According to LAK on r²SCAN geometries, an O atom (bonded to 1 Ga and 3 Zn; 3.68 Å from the defect) at an O vacancy holding two H (charge 0; as two H on metals; the missing O was bonded to 2 In and 1 Zn; nearest metals In at 2.0 Å, In at 2.1 Å, Zn at 2.2 Å, Ga at 2.9 Å and Zn at 3.3 Å) in amorphous InGaZnO4 (cooled at 3 K/ps) (remark: such values missed their lab check; a learned potential made the glass; the sign means little, as η is near 1) has an oxygen-17 quadrupolar coupling C_Q of 3.00 MHz.